DFT results

formula; space group; system; functional; DOS near EF (about ±0.4 eV) [states/eV per atom]
Cu3 Ti1; Pmmn; -; DFT (r2SCAN); 0.561
In6 N1 P1 Sb4; Pmm2; point defect Sn_Sb (site 1 of 2), 1 of 8 replaced; DFT (PBEsol); 0.190
Cu4Al; P213; Cd substituting for Al, 1 in 8; HSE03; 0.247
Ag3 In1; C2/m; point defect V_Ag (q = 0) (site 1 of 3), 32-atom supercell; DFT (PBEsol); 0.319
nine-layer rhombohedral BaRuO3; -; point defect As_Ru (site 2 of 2), 1 of 6 replaced; r2SCAN+SOC; 0.515
Mg3 Ti1 Zn8; P3m1; -; DFT (PBEsol); 0.523
Ge2 Ir1 Mg4 Pd1; P-6m2; point defect V_Ge (q = 0) (next to 3 Ir), 32-atom supercell; DFT (PBEsol); 0.318
La2 Pd6 Zn1; P-3m1; point defect B_i (q = 0), 27-atom supercell; DFT (PBEsol); 0.315